DFT results

Task: estimate the PET-OMat-S (machine-learned potential) result for GaInS2 (R3m) (remark: without LO-TO splitting).
Answer: maximum zone-center phonon frequency (no LO-TO splitting) 296 cm⁻¹